First-principles data

Formula; Space group; Case; Functional; ΔH_f [eV/atom]; lab value
rhombohedral beryllium chromium sulfide (Be15CrS16); R3m; -; r²SCAN; -1.2; -
monoclinic B4C; Cm; -; r²SCAN; -0.1; B4C (R-3m): formation enthalpy = -17.1 kcal/mol (298 K)
URuSb2; P4/nmm; -; r2SCAN+rVV10; -0.5; -
Cu2TiGa; Fm-3m; -; r²SCAN; -0.3; -
U2O5; C2/c; -; r²SCAN; -3.5; -
triclinic sodium barium tin telluride (NaBa15Sn8Te24); P1; -; HSEsol; -1.3; -
tetragonal thallium barium oxide (Tl2Ba3O6); I4/mmm; -; r2SCAN+rVV10; -2.0; -
orthorhombic Zr-V-Al compound ZrVAl; Amm2; -; r²SCAN; -0.3; -
monoclinic Ge16Hf15Sb; Cm; -; GGA-PBEsol; -0.6; -
trigonal bismuth gallium selenide (BiGa35Se36); P3m1; -; HSE06+D3; -0.6; -
TaRuSi; P-62m; no spin; r²SCAN; -0.7; -
tetragonal cerium rhodium indium antimonide (CeRhIn4Sb); P4/mmm; -; r2SCAN+rVV10; -0.6; -
orthorhombic Si2Te; Cmcm; -; r2SCAN+rVV10; 0.0; -
monoclinic La12O28Sb3Ta; C2/m; -; r2SCANh; -3.3; -
rhombohedral potassium manganese fluoride (K4MnF6); R-3c; -; r2SCAN+U; -3.0; -
hexagonal hafnium tantalum aluminum carbide (HfTaAlC); P-6m2; -; r²SCAN; -0.7; -